Computed values

corundum (aluminum(III) oxide), defect pair of Ca on the Al site and C on the O site, charge state +1, C1 symmetry; PBEsol at r2SCAN's lattice; mean bond length d_C–O from the defect C to its 2 nearest O atoms (80-atom host supercell, 1×1×1 k-mesh): 1.517 Å